Computed values

At the revTPSS level, cubic SrSi₂ shows a computed HOMO-LUMO gap of 0.072 eV.

According to PBE0, chalcopyrite MgSiN₂ has a computed widest band gap in the vicinity of the Fermi level of 5.507 eV and a computed HOMO-LUMO gap of 5.507 eV. Experimentally, MgSiN2 (Pna21) has a band gap of 5.6 eV (X-ray emission and absorption).

According to DFT-PBEsol, AlN (space group F-43m) has a lattice constant a of 4.378 Å, a theoretical density of 3.245 g cm⁻³, a mean nearest-neighbour distance of 1.896 Å and an average distance d_avg from N to the 4 nearest atoms of 1.896 Å. In experiments on AlN (F-43m), a = 4.38 Å (zincblende, 298 K). In experiments on AlN (hexagonal, P63mc), the density is 3.26 g/cm³ (theoretical).

At the DFT (LDA) level, MgCdGa₄O₈ (space group F-43m) shows an isotropic shear modulus μ (Hill approximation) of 66.60 GPa, a polycrystalline Young's modulus (Hill) of 178.3 GPa, a highest Γ-point phonon frequency of the simulation cell of 752.8 1/cm, a VRH Poisson's ratio of 0.339, a polycrystalline P-wave velocity of 6.761 km/s and a polycrystalline transverse sound velocity of 3.340 km/s.